First-principles data

With DFT (PBE), we obtain for a nanosheet of Sc₂InAl₃S₃Te₆ a mean distance to the closest neighbouring atom of 2.685 Å, a z_max − z_min of the atomic positions of 6.782 Å, a lattice parameter along the a axis of 6.698 Å, an average nearest-neighbor distance around In (CN = 6) of 3.035 Å and an average nearest-neighbor distance around Sc (CN = 6) of 2.895 Å. With PET-OMAD-S (machine-learned potential), we obtain for Hf(Ta) in TaNb₂WRu₂ (#99) (1 in every 4 substituted) a substitution energy of -0.22 eV. Calculations on a neutral Cl vacancy in ZrPCl (P3m1) (under +2.4% of biaxial strain in the (0001) plane, 27-atom cell) with DFT-LDA yield a computed largest spacing between adjacent energy levels near the Fermi level of 1.290 eV and a computed gap between the highest occupied and lowest unoccupied levels of 0.000 eV. Calculations on TaVTi₂O₈ (#71) with r2SCAN meta-GGA yield a largest local spin magnetic moment μ_spin of 1.721 Bohr magnetons.